{"compound": "RbUAuSe3 (110) surface", "space_group": "Cmcm", "system": "d_slab = 4.0 Å", "method": "LDA", "ionization potential [eV]": 3.83}
{"compound": "Mg2V3O8 (100) surface", "space_group": "C2/m", "system": "d_slab = 4.9 Å", "method": "r2SCAN", "ionization potential [eV]": 2.89}
{"compound": "ordered Ga0.5Al0.5P (11-20) surface", "space_group": "R-3m", "system": "d_slab = 9.6 Å", "method": "r2SCAN+rVV10", "ionization potential [eV]": 5.36}
{"compound": "Cs5CuBi2 (11-20) surface", "space_group": "R-3m", "system": "d_slab = 16.1 Å", "method": "PBEsol", "ionization potential [eV]": 2.20}
{"compound": "La2LuScO6 (11-20) surface", "space_group": "P3m1", "system": "d_slab = 5.6 Å", "method": "r2SCAN", "ionization potential [eV]": 4.11}
{"compound": "RbKMgH4", "space_group": "I4mm", "system": "(100) surface, 8.1 Å film", "method": "r2SCAN", "ionization potential [eV]": 3.61}
{"compound": "Be2SnSiP4 (100) surface", "space_group": "I-4", "system": "d_slab = 5.2 Å", "method": "r2SCAN", "ionization potential [eV]": 4.97}
{"compound": "Ca2Hf3O8", "space_group": "C2/m", "system": "(110) surface, 10.9 Å film", "method": "HSE06", "ionization potential [eV]": 6.93}